Relaxed structures from a DFT study of the aqueous cleavage of the Hf-N bond of HfF3-NH2 (a cluster model of the oxidised surface of a nitride of Hf) by HF2⁻; 3 further explicit waters

They can include metastable forms and fragments. Learned potentials proposed many of the starting structures.

The reactants' complex (5 F, 9 H, 1 Hf, 1 N and 3 O atoms, charge -1, singlet), relaxed in B3LYP-D4 in a continuum of water:
19
pbc="F F F"
F -0.189 1.07 -2.924
Hf -0.319 1.146 -0.93
F -2.181 0.282 -0.946
F -1.049 2.998 -0.851
N -0.724 1.115 1.412
F 2.36 -1.689 0.59
F 3.563 0.246 0.844
O -2.08 -2.302 -0.178
O 1.571 1.575 -0.512
O 0.244 -0.987 -0.644
H -1.722 1.124 1.643
H -0.331 0.279 1.854
H -0.305 1.919 1.889
H -2.409 -1.429 -0.484
H -2.373 -2.936 -0.85
H 3.015 -0.684 0.739
H 2.331 1.196 -0.032
H -0.478 -1.641 -0.462
H 1.076 -1.281 -0.16

The products' complex (5 F, 9 H, 1 Hf, 1 N and 3 O atoms, charge -1, singlet), relaxed in B3LYP-D4 in a continuum of water:
19
pbc="F F F"
F -0.079 -1.802 0.007
Hf 0.09 -1 1.896
F -1.409 -2.254 2.468
F 0.142 -0.257 3.777
N 1.185 1.679 -1.052
F -1.282 0.425 1.361
F 1.469 -2.398 2.366
O -1.633 1.338 -1.174
O 1.591 0.299 1.235
O -1.239 -1.168 -2.311
H 1.501 2.651 -0.985
H -0.824 -1.481 -1.473
H 0.148 1.651 -1.197
H 1.653 1.231 -1.847
H -1.611 0.484 -1.666
H 2.526 0.122 1.412
H -2.019 -1.729 -2.432
H 1.411 1.151 -0.151
H -1.621 1.058 -0.233

An intermediate (5 F, 9 H, 1 Hf, 1 N and 3 O atoms, charge -1, singlet), relaxed in B3LYP-D4 in a continuum of water:
19
pbc="F F F"
F -3.092 0.213 -1.214
Hf -1.341 -0.744 -1.134
F -0.885 -0.299 -3.023
F -2.099 -2.535 -1.568
N -0.371 1.355 -0.641
F -0.016 -0.768 2.684
F 0.515 -1.454 -0.747
O 2.923 -0.302 -0.276
O -1.649 -0.887 0.995
O 1.595 1.151 1.757
H -1.078 2.083 -0.496
H 0.226 1.687 -1.404
H 2.082 -0.742 -0.528
H 3.152 0.251 -1.039
H 2.15 0.693 1.09
H -2.505 -0.645 1.379
H -0.86 -0.839 1.82
H 0.219 1.345 0.204
H 1.033 0.436 2.142

An intermediate (5 F, 9 H, 1 Hf, 1 N and 3 O atoms, charge -1, singlet), relaxed in B3LYP-D4 in a continuum of water:
19
pbc="F F F"
F 0.081 -1.369 2.966
Hf -0.489 -0.822 1.127
F -1.823 -2.314 1.049
F 0.964 -1.824 0.168
N -2.222 0.359 2.205
F -1.269 -0.045 -0.581
F 0.577 0.891 1.329
O -0.188 0.273 -3.049
O 2.634 1.62 -0.394
O 2.24 -0.653 -2.025
H -2.611 -0.163 2.997
H -1.915 1.264 2.577
H 1.924 1.435 0.252
H -3.008 0.557 1.577
H -0.638 0.212 -2.177
H -0.152 1.222 -3.244
H 2.581 0.857 -1.012
H 1.432 -0.326 -2.484
H 1.88 -1.173 -1.279
